Calculated properties

DFT (r2SCAN) gives ScAl4P5 (I-4) (on the lattice of ScAl4As5) a lowest ω_opt(Γ) (< 0 if imaginary) of 147.0 cm-1. hybrid DFT (HSE06) gives Ca2HfOS3 (Immm) a lowest ω_opt(Γ) (< 0 if imaginary) of -123.9 cm-1. DFT (PBEsol) gives CoPdAgIn (Pmmm) (shear strain of +4.5% between the [001] and [010] directions) (remark: doubtful: it relaxed to a cell whose proportions differ from the given one's by over 8%) a lowest ω_opt(Γ) (< 0 if imaginary) of 81.47 cm-1. DFT (LDA) gives TaCu2Al (Fm-3m) a lowest ω_opt(Γ) (< 0 if imaginary) of 151.5 cm-1. DFT (PBEsol) predicts that CsRbAu2O4 (Amm2) (at 3 GPa) has a lowest ω_opt(Γ) (< 0 if imaginary) of 45.43 cm-1. HSEsol gives Al4N3P (P3m1) a lowest ω_opt(Γ) (< 0 if imaginary) of 105.4 cm-1. DFT (PBEsol) predicts that InGa3As3Sb (Pm) has a lowest ω_opt(Γ) (< 0 if imaginary) of 38.61 cm-1. rVV10 gives SnZr2Se3S3 (P1) a lowest ω_opt(Γ) (< 0 if imaginary) of 35.61 cm-1. DFT (LDA) gives AlGe2Sb (I-42d) (+1.6% (001) biaxial strain) a lowest ω_opt(Γ) (< 0 if imaginary) of 62.76 cm-1. DFT (r2SCAN) gives In2GaP3 (P3m1) (-1.5% (0001) biaxial strain) a lowest ω_opt(Γ) (< 0 if imaginary) of 50.88 cm-1, a mean κ_lat (T = 300 K) of 38.96 W/(m·K), an in-plane (⊥ c) lattice thermal conductivity at 300 K of 39.84 W/(m·K), a c-axis lattice thermal conductivity at 300 K of 37.19 W/(m·K) and an average κL at 300 K (isotopically pure) of 39.75 W/(m·K). PET-OMat-S (machine-learned potential) gives AgCu2SbTe4 (I-42m) (at 6 GPa) a lowest ω_opt(Γ) (< 0 if imaginary) of 14.53 cm-1. LC-ωPBE gives RbK3Na2Sb2 (P3m1) a lowest ω_opt(Γ) (< 0 if imaginary) of 40.74 cm-1. rVV10 predicts that GaGe2SbSe5 (P3m1) has a lowest ω_opt(Γ) (< 0 if imaginary) of 12.83 cm-1. SevenNet-0 (machine-learned potential) gives Li4OI2 (I4/mmm) a lowest ω_opt(Γ) (< 0 if imaginary) of 50.68 cm-1. hybrid DFT (HSE06) predicts that Mo3N2 (R-3m) has a lowest ω_opt(Γ) (< 0 if imaginary) of 115.3 cm-1. DFT (PBEsol) predicts that Mg2Pb3 (R-3m) has a lowest ω_opt(Γ) (< 0 if imaginary) of 17.18 cm-1.